First-principles data

When the gas-phase dissociation CH2NMe2 → NMe2 + CH2 (parent molecule: dimethylaminomethyl radical) is calculated with r2SCAN-D4//ωB97X-D3(BJ) (remark: not checked against measurements), the BDE(0 K) is 3.82 eV.
When the gas-phase dissociation InH(OH) → In(OH) + H is calculated with B2GP-PLYP-D3(BJ)//ωB97X-D3(BJ) (remark: not checked against measurements), the BDE(0 K) is 0.73 eV.
We ran B2GP-PLYP-D3(BJ)//ωB97X-D3(BJ) on the gas-phase dissociation Hf(EtCp)(NMe2)2 → Hf(NMe2)2 + EtCp (remark: not checked against measurements) and found that its BDE(0 K) is 4.33 eV.
We ran r2SCAN-D4//ωB97X-D3(BJ) on the dissociation of Al(SiCl3)Cl2 into Al(SiCl3)Cl and Cl in the gas phase (remark: not checked against measurements) and found that its BDE(0 K) is 4.85 eV.
When the dissociation of CFCl3 into CFCl2 and Cl in the gas phase is calculated with r2SCAN-D4//ωB97X-D3(BJ) (remark: not checked against measurements), the BDE(0 K) is 3.03 eV.
When the gas-phase dissociation MoOCl(OMe) → MoCl(OMe) + O is calculated with r2SCAN-D4//ωB97X-D3(BJ) (remark: not checked against measurements), the BDE(0 K) is 6.82 eV.
When W(CO)5(PH3)(g) dissociating to W(CO)4(PH3)(g) and CO(g) is calculated with PBE0-D3(BJ)//ωB97X-D3(BJ) (remark: not checked against measurements), the BDE(0 K) is 2.09 eV.
When the gas-phase dissociation GaCl3(py) → GaCl2(py) + Cl (py: pyridine) is calculated with B2GP-PLYP-D3(BJ)//ωB97X-D3(BJ) (remark: not checked against measurements), the BDE(0 K) is 4.51 eV.
When the dissociation of MoOCl3 into MoOCl2 and Cl in the gas phase is calculated with r2SCAN-D4//ωB97X-D3(BJ) (remark: not checked against measurements), the BDE(0 K) is 3.57 eV.
When the dissociation of GeFCl2 into GeFCl and Cl in the gas phase is calculated with PBE0-D3(BJ)//ωB97X-D3(BJ) (remark: not checked against measurements), the BDE(0 K) is 1.91 eV.
We ran r2SCAN-D4//ωB97X-D3(BJ) on the gas-phase dissociation Hacac → CH3C(O)CHC(CH2)OH + H (parent molecule: acetylacetone (enol)) (remark: not checked against measurements) and found that its BDE(0 K) is 3.68 eV.
When the gas-phase dissociation Si(tBu)Cl2 → Si(tBu)Cl + Cl is calculated with ωB97M-V//ωB97X-D3(BJ) (remark: not checked against measurements), the BDE(0 K) is 3.35 eV.